Computed values

Cu2Hf3Zn3 (P-62m), neutral xenon interstitial defect, 24-atom cell / r2SCAN+SOC / DOS within ~0.4 eV of E_F: 0.547 states/eV per atom
Al3B10Mg2 (P6/mmm), gallium replacing aluminum (site 1 of 2), 8.33% Ga / HLE17 / DOS within ~0.4 eV of E_F: 0.095 states/eV per atom
K2Sc2Bi2Se (I4/mmm), Sb substituting for Se, 1 in 5 / r2SCAN+D3(BJ) / substitutional energy: 2.96 eV
BaIr2Ga3 (Cmcm) / DFT-LDA / DOS within ~0.4 eV of E_F: 0.426 states/eV per atom
FrAuI2Cl (I4/mmm), (100) surface, 8.1 Å film / HSE06 hybrid DFT / ionization potential (IP): 6.49 eV
Al6Cu3Ir, (11-20) surface slab, about 8 Å thick, with Co for the outermost Al / DFT-LDA / magnetization M: 0.39 μB/atom
BeZn2STe2 (P63mc), (10-10) surface, 3.5 Å film / HSE12+SOC / computed band gap: 3.23 eV
Ba4Mg3 (Cmmm), lead replacing magnesium, 1 in 12 / mBEEF / DOS within ~0.4 eV of E_F: 1.265 states/eV per atom
ordered Ga0.875Al0.125As0.25Sb0.75 (Pm), neutral missing antimony atom (site 5 of 6), 32-atom cell, from the pure elements / GGA-PBEsol / ΔE_f: 2.50 eV
SiCN2 (Pmn21) / DFT-LDA (remark: doubtful: it includes the strain energy of another functional's geometry) / E_form: -0.34 eV per atom
Al3RuSn2Y3 (P-62m), (10-10)-oriented surface, 18.6 Å film / HSE06 hybrid DFT / DOS within ~0.2 eV of E_F: 0.258 states/eV per atom
P2Sr (P21/c), arsenic replacing phosphorus (site 2 of 3), 1 in 24 / GGA-PBEsol / substitutional energy: 0.17 eV
MoNb2Si2 (P4/mbm) / SOGGA / DOS within ~0.4 eV of E_F: 0.626 states/eV per atom
LaY3PtCu3 (Pmm2) / GGA-PBEsol / bulk elastic modulus: 76 GPa
Co3Si (I4/mmm), gallium replacing silicon, 1 in 8 / GGA-PBEsol / lattice parameter a: 3.544 Å / c lattice constant: 6.596 Å / ⟨d⟩ from the doped site to its 12 NNs: 2.478 Å / relative change in mean atomic volume: 0.844 %
lanthanum disulphide (Immm) / sX-LDA / computed band gap: 1.98 eV